Calculated properties

Compound; Symmetry; System; measured; Method; Remark; Result
orthorhombic NbMoSn2S8; Pmm2; -; -; rVV10; -; density of electronic states g(E) within roughly 0.4 eV on either side of the Fermi level 0.511 states/eV per atom
hexagonal CaY3; P6_3/mmc; (10-11) facet, 8.5 Å film; -; hybrid DFT (HSE06); doubtful: it includes the strain energy of another functional's geometry; surface energy σ 0.91 J/m²
hexagonal LaRhIn; P-62m; (10-10) facet, 6.5 Å film; -; hybrid DFT (HSE06); doubtful: it includes the strain energy of another functional's geometry; surface energy σ 1.06 J/m²
tetragonal MgLaAgSi2; I-4m2; (100) facet, 4.2 Å film; -; DFT (PBEsol); -; surface energy σ 1.23 J/m²
monoclinic In2Ga2Se5Te; Cm; -; -; PET-MAD-S 1.6+D3(BJ) (machine-learned potential); without LO-TO splitting; highest Γ-point phonon frequency 275 1/cm
theta-Al2O3; -; As on the O site (site 1 of 3), 1 in 36; -; GAM; -; "net spin magnetic moment per cell 1 μB; maximum spin magnetic moment on a single atom 0.310 μB"
tetragonal RuPt9Pd2; P4/mmm; Al on the Pt site (site 1 of 4), 1 in 18; -; DFT (r2SCAN); -; substitution energy E_sub -2.62 eV
triclinic Cu4Zn2Sn2TeS5Se2; P1; close pair; -; hybrid DFT (HSE06); -; "a 7.938 Å; lattice parameter b 10.49 Å; c 10.48 Å; shortest Te–Te distance 3.642 Å"
ScSb5Se6Te3; Cm; sheet, 2 layers; -; HSE06+D3; doubtful; E_vac − E_CBM 3.71 eV
orthorhombic ScCuZrSe4; Imma; neutral vacancy on the Se sublattice (next to 1 Cu, 1 Sc and 2 Zr), 28-atom cell, from the pure elements; -; MACE-MPA-0 (machine-learned potential); -; defect formation enthalpy ΔH_f 2.72 eV
orthorhombic CaRhBi; Pnma; (010) facet, 9.3 Å film; -; DFT (PBEsol); -; E_vac − E_F 3.64 eV
rhombohedral Ga4BNP4; R3m; Pb on the Ga site (site 4 of 4), 1 in 12; -; MGGAC; -; "net spin magnetic moment per cell 0.953 μB; maximum spin magnetic moment on a single atom 0.160 μB"
tetragonal Sr2MgAg3Al4; P-4m2; -; -; DFT (PBEsol); -; "a 4.412 Å; c 11.32 Å"
orthorhombic Mn2Fe3Ni7; F222; -; -; DFT (PBEsol); -; "density of electronic states g(E) within roughly 0.4 eV on either side of the Fermi level 1.152 states/eV per atom; spin polarization ratio near the Fermi energy -15.20 %; polycrystalline shear modulus in the Voigt-Reuss-Hill approximation 85.46 GPa; Hill Young's modulus E_H 221.1 GPa; maximum spin magnetic moment on a single atom 2.885 μB; ν_H 0.294"
tetragonal Nb3MoAl4; I4mm; -; -; SevenNet-l3i5 (machine-learned potential); -; "S-wave velocity of the polycrystalline material 2.753 km s⁻¹; θ_D^el 361.6 K"
monoclinic Ta2PdS6; C2/m; N on the S site (site 2 of 3), 1 in 18; -; MS0; -; density of electronic states g(E) within roughly 0.4 eV on either side of the Fermi level 0.182 states/eV per atom
trigonal HfMo3Se2Te6; P3m1; As on the Te site (site 5 of 6), 1 in 24; -; MACE-MPA-0 (machine-learned potential); doubtful: it includes the strain energy of another functional's geometry; substitution energy E_sub 0.69 eV
Co2AlSi2; P-3m1; Tl substituting for Al, 1 in 6; -; SOGGA; -; density of electronic states g(E) within roughly 0.4 eV on either side of the Fermi level 0.341 states/eV per atom
trigonal CdHgSSe; P3m1; -; -; DFT (r2SCAN); -; ΔE_f -0.49 eV per atom
tetragonal LaPd7As2; I4/mmm; -; -; HISS; -; calculated band gap E_g 0.00 eV
orthorhombic PbSnS3; Pnma; -; band gap 1.05 eV (orthorhombic); hybrid DFT (HSE06); -; "calculated largest gap near E_F 1.606 eV; calculated energy gap between occupied and unoccupied states 1.606 eV"
AuCu2In; I-4m2; neutral In-on-Au antisite, 36-atom cell; -; r²SCAN+SOC; -; density of electronic states g(E) within roughly 0.4 eV on either side of the Fermi level 0.248 states/eV per atom
tetragonal Ag2Cu3; P4/nmm; (001) facet, 16.4 Å film; -; hybrid DFT (HSE06); -; density of electronic states g(E) within roughly 0.2 eV on either side of the Fermi level 0.258 states/eV per atom
PtAg2; P-3m1; (10-11) surface, 11.4 Å film; -; BLYP; -; E_vac − E_F 4.41 eV